DFT results

compound & case & theory & remark & result \\
\hline
reaction intermediate for cleavage of the Si–O bond in Si(OH)3-OSi(OH)3 (SiO2 cluster model) by HCl in aqueous solution & 3 further explicit waters, etchant at 1 mol/L, its parts already together, associative path; at this point: adduct & ωB97M-V/SMD//B3LYP-D4 & - & Si-O Wiberg bond order (bond to the leaving group) 0.43; intrinsic atomic orbital charge on the central Si 1.79 e; intrinsic atomic orbital charge on the leaving O -0.87 e; Si-Cl Wiberg bond order (new bond) 0.53 \\
third intermediate in the aqueous cleavage of the Si-O bond of Si(OSiH3)2(NH2)-OSiH3 (a cluster model of silicon oxynitride) by acid hydrolysis with H3O⁺ & 3 further explicit waters, etchant at 1 mol/L, associative path; at this point: adduct & ωB97M-V/SMD//B3LYP-D4 & - & Si-O Wiberg bond order (bond to the leaving group) 0.43; intrinsic atomic orbital charge on the central Si 1.87 e; intrinsic atomic orbital charge on the leaving O -0.86 e \\
first transition state in the aqueous cleavage of the Si-O bond of Si(CH3)(OH)2-OSiH3 (a cluster model of a low-k organosilicate) by HF with acetic acid & 3 further explicit waters, etchant at 1 mol/L, its parts already together, associative path; at this point: Si-F forms & ωB97M-V/SMD//B3LYP-D4 & - & Si-O Wiberg bond order (bond to the leaving group) 0.61; intrinsic atomic orbital charge on the central Si 1.81 e; intrinsic atomic orbital charge on the leaving O -1.02 e; Si-F Wiberg bond order (forming bond) 0.21 \\
third intermediate in the aqueous cleavage of the Si-O bond of Si(OH)2-O in the ring Si(OH)2O(Si(OH)2O)3 (a cluster model of SiO2) by water & 3 further explicit waters, in pure water, associative path; at this point: adduct & ωB97M-V/SMD//B3LYP-D4 & - & Si-O Wiberg bond order (bond to the leaving group) 0.30; intrinsic atomic orbital charge on the central Si 1.89 e; intrinsic atomic orbital charge on the leaving O -0.85 e \\
reaction intermediate for Si–O bond cleavage by F⁻ in Si(OH)3-OSi(OH)3 (SiO2 cluster model) in aqueous solution & 1 further explicit water, etchant at 1 mol/L, associative path; at this point: adduct & ωB97M-V/SMD//B3LYP-D4 & - & Si-O Wiberg bond order (bond to the leaving group) 0.55; intrinsic atomic orbital charge on the central Si 1.91 e; intrinsic atomic orbital charge on the leaving O -1.05 e; Si-F Wiberg bond order (new bond) 0.47 \\
the first transition state in the aqueous cleavage of the Si-O bond of Si(OH)F2-OSiH3 (a cluster model of SiO2) by H2F3⁻ & 3 further explicit waters, etchant at 1 mol/L, associative path; at this point: Si-F forms and 2 H transfers & ωB97M-V/SMD//B3LYP-D4 & - & Si-O Wiberg bond order (bond to the leaving group) 0.75; intrinsic atomic orbital charge on the central Si 2.02 e; intrinsic atomic orbital charge on the leaving O -1.02 e; Si-F Wiberg bond order (forming bond) 0.15 \\
third transition state in the aqueous cleavage of the Si-O bond of SiH2(OSiH3)-OSiH3 (a cluster model of hydrogen silsesquioxane) by water & 3 further explicit waters, in pure water, associative path; at this point: Si-O breaks and H transfer & ωB97M-V/SMD//B3LYP-D4 & - & Si-O Wiberg bond order (bond to the leaving group) 0.39; intrinsic atomic orbital charge on the central Si 1.35 e; intrinsic atomic orbital charge on the leaving O -0.95 e \\
first transition state in the aqueous cleavage of the Si-O bond of Si(OPO(OH)2)(OSiH3)2-OSiH3 (a cluster model of SiO2) by OH⁻ & 3 further explicit waters, etchant at 1 mol/L, associative path; at this point: Si-O forms and H transfer & ωB97M-V/SMD//B3LYP-D4 & - & Si-O Wiberg bond order (bond to the leaving group) 0.55; intrinsic atomic orbital charge on the central Si 1.86 e; intrinsic atomic orbital charge on the leaving O -1.00 e; Si-O Wiberg bond order (forming bond) 0.46 \\
fourth transition state in the aqueous cleavage of the Si-O bond of SiF3-OAs(OH)2 (a cluster model of arsenic-doped oxide) by HF2⁻ & 3 further explicit waters, etchant at 1 mol/L, associative path; at this point: Si-F forms and H transfer & ωB97M-V/SMD//B3LYP-D4 & - & Si-O Wiberg bond order (bond to the leaving group) 0.66; intrinsic atomic orbital charge on the central Si 2.00 e; intrinsic atomic orbital charge on the leaving O -0.97 e; Si-F Wiberg bond order (forming bond) 0.10 \\
third intermediate in the aqueous cleavage of the Si-O bond of Si(OH)3-OAs(OH)2 (a cluster model of arsenic-doped oxide) by HF with H3O⁺ & 3 further explicit waters, etchant at 1 mol/L, its parts already together, associative path; at this point: adduct & ωB97M-V/SMD//B3LYP-D4 & - & Si-O Wiberg bond order (bond to the leaving group) 0.42; intrinsic atomic orbital charge on the central Si 1.92 e; intrinsic atomic orbital charge on the leaving O -0.79 e; Si-F Wiberg bond order (new bond) 0.52 \\
first transition state in the aqueous cleavage of the Si-O bond of SiH(OSiH3)2-OSiH3 (a cluster model of hydrogen silsesquioxane) by F⁻ & 3 further explicit waters, etchant at 1 mol/L, associative path; at this point: Si-F forms & ωB97M-V/SMD//B3LYP-D4 & - & Si-O Wiberg bond order (bond to the leaving group) 0.64; intrinsic atomic orbital charge on the central Si 1.65 e; intrinsic atomic orbital charge on the leaving O -1.03 e; Si-F Wiberg bond order (forming bond) 0.20 \\
SiO2 model cluster Si(OSiH3)2(OH)-OH at the second transition state of its silicon–oxygen bond scission by HF in aqueous medium & 3 further explicit waters, etchant at 1 mol/L, associative path; at this point: 2 H transfers & ωB97M-V/SMD//B3LYP-D4 & - & Si-O Wiberg bond order (bond to the leaving group) 0.51; intrinsic atomic orbital charge on the central Si 1.90 e; intrinsic atomic orbital charge on the leaving O -0.84 e \\
SiO2 model cluster SiF3-OSi(OSiH3)3 at the second transition state of its silicon–oxygen bond scission by H3PO4 in aqueous medium & 3 further explicit waters, etchant at 1 mol/L, associative path; at this point: H transfer & ωB97M-V/SMD//B3LYP-D4 & - & Si-O Wiberg bond order (bond to the leaving group) 0.45; intrinsic atomic orbital charge on the central Si 2.04 e; intrinsic atomic orbital charge on the leaving O -0.90 e \\
the intermediate in the aqueous cleavage of the Si-O bond of Si(CH3)(OH)2-OSiH3 (a cluster model of a low-k organosilicate) by F⁻ with NH4⁺ & 3 further explicit waters, etchant at 1 mol/L, its parts already together, associative path; at this point: adduct & ωB97M-V/SMD//B3LYP-D4 & - & Si-O Wiberg bond order (bond to the leaving group) 0.51; intrinsic atomic orbital charge on the central Si 1.80 e; intrinsic atomic orbital charge on the leaving O -1.02 e; Si-F Wiberg bond order (new bond) 0.41 \\
the transition state in the aqueous cleavage of the Si-O bond of Si(OSiH3)2(CH3)-OSiH3 (a cluster model of a low-k organosilicate) by HF with H3O⁺ & 3 further explicit waters, etchant at 1 mol/L, its parts already together, direct path with no adduct; at this point: Si-F forms, Si-O breaks and 3 H transfers & ωB97M-V/SMD//B3LYP-D4 & - & Si-O Wiberg bond order (bond to the leaving group) 0.54; intrinsic atomic orbital charge on the central Si 1.79 e; intrinsic atomic orbital charge on the leaving O -0.97 e; Si-F Wiberg bond order (forming bond) 0.23 \\
first transition state (TS1) along the pathway by which NH3 breaks the Si–O bond of Si(OH)3-OSiH3 (a cluster representing SiO2) in water & 3 further explicit waters, etchant at 1 mol/L, associative path; at this point: Si-N forms & ωB97M-V/SMD//B3LYP-D4 & - & Si-O Wiberg bond order (bond to the leaving group) 0.62; intrinsic atomic orbital charge on the central Si 1.89 e; intrinsic atomic orbital charge on the leaving O -1.01 e; Si-N Wiberg bond order (forming bond) 0.20 \\
the second transition state in the aqueous cleavage of the Si-O bond of Si(OH)2F-OSiH3 (a cluster model of SiO2) by acid hydrolysis with H3O⁺ & 2 further explicit waters, etchant at 1 mol/L, associative path; at this point: H transfer & ωB97M-V/SMD//B3LYP-D4 & the vibrations don't confirm a saddle & Si-O Wiberg bond order (bond to the leaving group) 0.39; intrinsic atomic orbital charge on the central Si 1.96 e; intrinsic atomic orbital charge on the leaving O -0.85 e \\
the first transition state in the aqueous cleavage of the Si-O bond of Si(CH3)2(OH)-OSiH3 (a cluster model of a low-k organosilicate) by HF & 3 further explicit waters, etchant at 1 mol/L, associative path; at this point: Si-F forms and 3 H transfers & ωB97M-V/SMD//B3LYP-D4 & - & Si-O Wiberg bond order (bond to the leaving group) 0.59; intrinsic atomic orbital charge on the central Si 1.69 e; intrinsic atomic orbital charge on the leaving O -1.04 e; Si-F Wiberg bond order (forming bond) 0.24 \\
the second transition state in the aqueous cleavage of the Si-O bond of SiF2-O in the ring SiF2O(SiH2O)3 (a cluster model of SiO2) by water & 3 further explicit waters, in pure water, associative path; at this point: H transfer & ωB97M-V/SMD//B3LYP-D4 & - & Si-O Wiberg bond order (bond to the leaving group) 0.68; intrinsic atomic orbital charge on the central Si 1.96 e; intrinsic atomic orbital charge on the leaving O -1.02 e \\
the second transition state in the aqueous cleavage of the Si-O bond of Si(OH)3-OSiH3 (a cluster model of SiO2) by HF2⁻ & 4 further explicit waters, etchant at 1 mol/L, associative path; at this point: Si-O breaks and H transfer & ωB97M-V/SMD//B3LYP-D4 & - & Si-O Wiberg bond order (bond to the leaving group) 0.25; intrinsic atomic orbital charge on the central Si 1.93 e; intrinsic atomic orbital charge on the leaving O -0.91 e \\
aqueous Si(OH)3-OH & before any attack on the bond shown by the dash & ωB97M-V/SMD//B3LYP-D4 & - & Si-O Wiberg bond order (bond to the leaving group) 0.75; intrinsic atomic orbital charge on the central Si 1.97 e; intrinsic atomic orbital charge on the leaving O -0.92 e; HOMO energy -11.397 eV; LUMO energy (may be a diffuse state) 0.559 eV \\
the intermediate in the aqueous cleavage of the Si-O bond of Si(OH)3-OGa(OH)2(H2O) (a cluster model of a silicate of Ga) by OH⁻ & 3 further explicit waters, etchant at 1 mol/L, associative path; at this point: adduct & ωB97M-V/SMD//B3LYP-D4 & - & Si-O Wiberg bond order (bond to the leaving group) 0.44; intrinsic atomic orbital charge on the central Si 1.88 e; intrinsic atomic orbital charge on the leaving O -0.84 e \\
intermediate in the aqueous cleavage of the Si-O bond of Si(CH3)(OH)2-OSiH3 (a cluster model of a low-k organosilicate) by NH2OH (by its O) & 3 further explicit waters, etchant at 1 mol/L, associative path; at this point: adduct & ωB97M-V/SMD//B3LYP-D4 & - & Si-O Wiberg bond order (bond to the leaving group) 0.56; intrinsic atomic orbital charge on the central Si 1.76 e; intrinsic atomic orbital charge on the leaving O -1.04 e \\
second transition state in the aqueous cleavage of the Si-O bond of Si(CH3)(OH)2-OSiH3 (a cluster model of a low-k organosilicate) by water (helped by H3PO4) & 3 further explicit waters, etchant at 1 mol/L, associative path; at this point: Si-O breaks and 2 H transfers & ωB97M-V/SMD//B3LYP-D4 & - & Si-O Wiberg bond order (bond to the leaving group) 0.40; intrinsic atomic orbital charge on the central Si 1.77 e; intrinsic atomic orbital charge on the leaving O -0.91 e \\